At the r2SCAN level, LuCo4Si2 (space group P42/mnm) (remark: the magnetic order is undecided) shows a net magnetic moment μ of 0.77 μ_B/atom.
At the LDA level, SmPt2Ge (space group Pnma) (remark: 4f moments left out) shows a net magnetic moment μ of 0.00 μ_B/atom.
According to r2SCAN+rVV10, tellurium dioxide (space group P42/mbc) has a net magnetic moment μ of 0.00 μ_B/atom.
At the r2SCAN level, Zr3Ni2Si3 (space group P-62m) shows a net magnetic moment μ of 0.00 μ_B/atom.
According to HSE06+D3, ScSbO3 (space group Pnma) has a net magnetic moment μ of 0.00 μ_B/atom.
At the r2SCAN+rVV10 level, Mg9Zn2As4Te5 (space group R-3m) shows a net magnetic moment μ of 0.00 μ_B/atom.
According to r2SCAN, In3Zr6N4 (space group P63/mmc) has a net magnetic moment μ of 0.00 μ_B/atom.
At the r2SCAN level, TiBe2C2 (space group Pnnm) shows a net magnetic moment μ of 0.00 μ_B/atom.
At the r2SCAN+rVV10 level, KPdVO4 (space group P-1) shows a net magnetic moment μ of 0.00 μ_B/atom.
At the r2SCAN+rVV10 level, BeSnN2 (space group Pna21) shows a net magnetic moment μ of 0.00 μ_B/atom.
According to r2SCAN+rVV10, Na2ThBr4Cl2 (space group P42/mnm) has a net magnetic moment μ of 0.00 μ_B/atom.
At the r2SCAN+D4 level, thorium ditelluride (space group P-3m1) shows a net magnetic moment μ of 0.00 μ_B/atom.